DFT results

Calculations on Tl3NbO4 [#173] with r2SCAN yield a V/N of 24.5 A^3/atom.